{"compound": "Ta7MoN8", "space_group": "Imm2", "system": "interstitial H", "method": "r²SCAN", "E_bind (single H interstitial) [eV]": -1.44, "volume occupied by a single inserted H atom [Å3]": 2.8, "ΔM_tot of the cell on adding one H atom [Bohr magnetons]": 0.00}
{"compound": "alpha-ZrSi(211) surface", "method": "GGA-PBEsol", "surface energy [J/m2]": 2.0}
{"compound": "RbNaAl2Si2", "space_group": "Pmma", "method": "r²SCAN", "net spin moment [μ_B/atom]": 0.0}
{"compound": "Sr2ErNbO6", "space_group": "C2/m", "method": "HSE", "remark": "4f levels left out", "theoretical electronic band gap [eV]": 4.8}
{"compound": "YPd", "space_group": "Pnma", "system": "(410) surface", "method": "r²SCAN", "work function [eV]": 3.4}
{"compound": "Ta2OsAl3", "space_group": "P6_3/mmc", "method": "r²SCAN", "atomic volume [A^3/atom]": 15}
{"compound": "Ag2AlF5", "space_group": "Immm", "method": "HSE", "theoretical electronic band gap [eV]": 3.5}
{"compound": "Nb3InC2", "space_group": "P63/mmc", "method": "r²SCAN", "bulk modulus B0 [GPa]": 199}